Calculated properties

Task: estimate the r2SCAN with HSE06 band edges result for oxygen on the nitrogen site (ON) in TaON (space group C2/m, No. 12) (site 4i at 0.05 0 0.86, in the growth that favours it most) (remark: further charges may be stable).
Answer: ΔE$_{f}$(q = 0) with the Fermi energy at the VBM 0.65 eV

Q: What does r2SCAN+U give for EuMgCdP2 (space group P3m1)?
A: The θ$_{CW}$ is 16 K.